DFT results

Calculations on a (100) slab of SrRuPF in P4/nmm (film thickness 10.0 Å) with rev-vdW-DF2 yield a density of states within about 0.2 eV of the Fermi energy of 0.292 states/eV per atom.
With HSE06, we obtain for Al on the Ge site in V7Ge in Pm-3 (1 out of 4) a density of states within about 0.4 eV of the Fermi energy of 0.715 states/eV per atom.
Calculations on Cu on the Ag site in AgP3O8 in C2/m (1 out of 4) with r2SCAN+D3(BJ) (remark: doubtful: it relaxed to a cell whose proportions differ from the given one's by over 8%) yield a substitution energy of 0.5 eV.
Calculations on Ba6Ni2S3O5 in C2 with HSE06 yield a largest on-site spin moment of 1.420 μ_B.
With HSE06, we obtain for Sb substituting for Te (site 2 of 2) in BaSrTe2 in R3m (1 in 14) (remark: doubtful: the cell isn't fully relaxed) a substitution energy of 2.8 eV.
Calculations on Ti on the Co site in L21 FeCo2Ge (1 out of 16) with r2SCAN+rVV10 (remark: doubtful) yield a density of states within about 0.4 eV of the Fermi energy of 0.275 states/eV per atom, a spin polarization ratio near the Fermi energy of 28.40 %, a total magnetic moment per cell of 43 μ_B and a largest on-site spin moment of 3.143 μ_B.
Calculations on Ag substituting for Pt in L12 Pt3In in Pm-3m (1 in 24) with r2SCAN yield a density of states within about 0.4 eV of the Fermi energy of 0.640 states/eV per atom.
Calculations on zinc telluride in P4_2/mnm with vdW-DF2 (remark: doubtful: it includes the strain energy of another functional's geometry) yield a formation enthalpy of -0.4 eV/atom. Experiment gives ZnTe (F-43m) a formation enthalpy of -30 kcal/mol (298 K).
With PBEsol, we obtain for the (001) surface of AuAlS2 in C2/c (11.7 Å film) an electron affinity (EA) of 4.1 eV.
With r2SCAN+D3(BJ), we obtain for Bi substituting for As in As2Te3 in P-1 (1 in 18) a substitution energy of -0.5 eV.
With HSE06, we obtain for Hf2NiAg3 in P4mm a calculated band gap of 0.0 eV.
With r2SCAN, we obtain for O on the S site (site 2 of 3) in Cr5S8 in C2/m (1 out of 16) (remark: not the ground state) a density of states within about 0.4 eV of the Fermi energy of 0.336 states/eV per atom, a spin polarization ratio near the Fermi energy of 95.04 %, a total magnetic moment per cell of 28 μ_B and a largest on-site spin moment of 2.948 μ_B.
Calculations on Te on the Sb site (site 4 of 4) in HgGa4Sb4Se in Cm (1 out of 12) with r2SCAN+SOC (remark: doubtful: it includes the strain energy of another functional's geometry) yield a substitution energy of 0.4 eV.
With r2SCAN+rVV10, we obtain for the (100) surface of YSc2N3 in P4/nmm (9.8 Å film) (remark: doubtful: it includes the strain energy of another functional's geometry) a surface energy per unit area of 2.7 J m-2.
Calculations on ZnCdHg8S4Se6 in C222 with Stillinger-Weber (force field) yield a bulk modulus B of 58 GPa.
Calculations on a neutral In vacancy (site 4 of 4) in CaLa2In9 in P4/mmm (24-atom cell) with LDA yield a density of states within about 0.4 eV of the Fermi energy of 0.531 states/eV per atom.
With PBEsol, we obtain for a (100) slab of Hf2Ni2Au in P4/mbm (film thickness 3.5 Å) a work function φ of 4.0 eV.
With r2SCAN, we obtain for SrGa2Se2Te2 in Cccm an a of 6.570 Å, a lattice parameter b of 11.37 Å and a length of lattice vector c of 11.53 Å.
Calculations on a neutral O interstitial in GaAl4As2Sb3 in P1 (vs. pure elements, 40 atoms/cell) with PBEsol yield an E_form of -1.8 eV.
Calculations on a (110) slab of Sr2PbO4-type dicadmium stannate (film thickness 9.7 Å) with LDA yield an electron affinity (EA) of 5.4 eV.
Calculations on Ti3Cu2In3 in P-62m with r2SCAN+rVV10 yield a density of states within about 0.4 eV of the Fermi energy of 0.621 states/eV per atom, a spin polarization ratio near the Fermi energy of -28.00 % and a largest on-site spin moment of 0.277 μ_B.
With r2SCAN, we obtain for the (0001) surface of NiAl6 in R-3 (11.2 Å film) a mean nearest-neighbour (NN) spacing of 2.628 Å, a z_max − z_min of the slab's atomic positions of 8.989 Å and a minimum atomic pair distance r_min of 2.489 Å.
Calculations on La3PdZn in C2/m with SG4 (remark: doubtful: it includes the strain energy of another functional's geometry) yield a formation enthalpy of -0.4 eV/atom.
Calculations on the neutral N vacancy (next to 3 Cr and 3 Nb) in Nb2MoCrN4 in Pm (supercell of 32 atoms) with BEEF-vdW yield a density of states within about 0.4 eV of the Fermi energy of 0.404 states/eV per atom, a spin polarization ratio near the Fermi energy of 3.19 %, a total magnetic moment per cell of 0.298 μ_B and a largest on-site spin moment of 2.416 μ_B.
With HSE06, we obtain for In substituting for Mo in WMoO4 in C2/m (1 in 6) (remark: doubtful: the cell isn't fully relaxed) a density of states within about 0.4 eV of the Fermi energy of 0.159 states/eV per atom.
With r2SCAN, we obtain for Ni on the Nb site in C15 NbCr2 (1 out of 8) an a of 6.865 Å, a ⟨d⟩ from the doped site to its 16 NNs of 2.838 Å and a relative change in volume per atom of -2.088 %.
With HSE06, we obtain for Hg substituting for Zn in Sc3Cu2Zn3 in P-62m (1 in 9) a substitution energy of -0.3 eV.
With r2SCAN, we obtain for PbSO in P2_13 a V/N of 18 A^3/atom.
With rVV10, we obtain for vanadium trichloride in P-31m a density of states within about 0.2 eV of the Fermi energy of 0.914 states/eV per atom, a spin polarization ratio near the Fermi energy of 100 % and a largest on-site spin moment of 1.791 μ_B.
Calculations on TiCo2Al in P4/mmm with PBEsol+DMFT yield a largest long-lived d-shell local moment in the paramagnetic state of 0.292 μ_B and a maximum short-time (τ = 0) d-shell moment of 1.595 μ_B.
With r2SCAN, we obtain for TiNi3Si4 in Pmc2_1 a density of states within about 0.4 eV of the Fermi energy of 0.404 states/eV per atom.
Calculations on a (010) slab of BaYCuSe3 in P2_1/m (film thickness 4.1 Å) with vdW-DF-C09 yield a VBM depth below vacuum of 4.7 eV.